DFT results

With MACE-MPA-0 (machine-learned potential), we obtain for cubic NaAg3Li4S4 (P-43m, cubic) a longitudinal acoustic velocity (polycrystalline average) of 4.189 km s⁻¹, a transverse elastic wave velocity in the polycrystal of 2.050 km s⁻¹ and a Debye temperature from elastic constants of 258.1 K.